crystal & space group & case & theory & remark & result \\
\hline
4H-SiC & P63mc & interstitial C, 4H polytype, charge 0, Cs symmetry & HSE06 at r²SCAN's lattice & the ground state's spin is unsure & bond length C-C (at the defect) 1.359 Å \\
am-SiO2 with a surface concentration of 4.1 Si-CH3 moieties per nm² & - & C atom (in a molecule with no bond to the surface; bonded to 2 C and Si) of intact adsorbed SiPh(OMe)3, adsorbate coverage of 0.69 per nm² & r²SCAN+rVV10 & one small patch, and a learned potential made the glass & bond length C-C 1.40 Å; bond length C-Si 1.85 Å; height above the adsorbate-free surface's top heavy atom 0.2 Å \\
HfZrO4 & Pc & C on O's site next to C on O's site, polar orthorhombic phase, Hf and Zr in alternate (001) planes, charge -2, at a 4-fold site of O and a 3-fold site of O, C1 symmetry & RPBE at r²SCAN's lattice & - & bond length C-C (at the defect) 1.514 Å \\